gaseous PI, name: phosphorus monoiodide | ωB97M-V//ωB97X-D3(BJ) | P-centred 3p character of the orbital holding the additional electron in the structurally relaxed anion: 90 % | I-centred 5p character of the orbital holding the additional electron in the structurally relaxed anion: 9 % | rms radius of the added electron's orbital at the anion equilibrium geometry: 1.8 Å